Calculations on CuGaI4 (I-4, No. 82) (evaluated at temperature T = 300 K) with r2SCAN+rVV10 yield a cutoff frequency for 50% of the phonon heat transport of 26 cm-1 and a cutoff frequency for 90% of the phonon heat transport of 55 cm-1. Calculations on MgMnSi2O6 (C2/c, No. 15) (evaluated at temperature T = 300 K) with r2SCAN+U yield a cutoff frequency for 50% of the phonon heat transport of 89 cm-1 and a cutoff frequency for 90% of the phonon heat transport of 318 cm-1. Calculations on Ti(SeO3)2 (P2_1/c, No. 14) (evaluated at temperature T = 300 K) with r2SCAN yield a heat-carrier mean free path (median) of 1.8 nm, a median velocity of the phonons responsible for heat conduction of 1.9 km/s and a median relaxation time of heat-carrying phonons of 1.2 ps. Calculations on shimazakiite-4O (Ca2B2O5) with r2SCAN yield an rms vibrational amplitude of calcium along a single axis at T = 0 K of 0.047 Å, an rms vibrational amplitude of boron along a single axis at T = 0 K of 0.054 Å and an rms vibrational amplitude of oxygen along a single axis at T = 0 K of 0.060 Å. Calculations on holes in Cu6TaVS8 (P-4m2) with HSE06 + spin-orbit coupling yield a Seebeck coefficient α for a doping density of 1e+18/cm³ at 900 K of 736 uV/K, a Seebeck coefficient α for a doping density of 1e+19/cm³ at 900 K of 538 uV/K, a Seebeck coefficient α for a doping density of 1e+20/cm³ at 900 K of 340 uV/K and a Seebeck coefficient α for a doping density of 1e+21/cm³ at 900 K of 151 uV/K. With r2SCAN + spin-orbit coupling, we obtain for electron carriers in NaBaScSi2O7 (P2_1/m, No. 11) a maximum S²σ/τ at 300 K of 4.5 ×10¹⁰ W/(m K² s), a maximum S²σ/τ at 600 K of 10 ×10¹⁰ W/(m K² s) and a maximum S²σ/τ at 900 K of 17 ×10¹⁰ W/(m K² s). With HSE06 + spin-orbit coupling, we obtain for p-type conduction in La2ScInO6 (P2_1/c, No. 14) a Seebeck coefficient α for a doping density of 1e+18/cm³ at 600 K of 678 uV/K, a Seebeck coefficient α for a doping density of 1e+19/cm³ at 600 K of 481 uV/K, a Seebeck coefficient α for a doping density of 1e+20/cm³ at 600 K of 292 uV/K and a Seebeck coefficient α for a doping density of 1e+21/cm³ at 600 K of 146 uV/K. Calculations on wurtz-stannite Cu2CdSiS4 (evaluated at temperature T = 600 K) with r2SCAN yield a heat-carrier mean free path (median) of 64 nm, a median velocity of the phonons responsible for heat conduction of 2.3 km/s and a median relaxation time of heat-carrying phonons of 18 ps.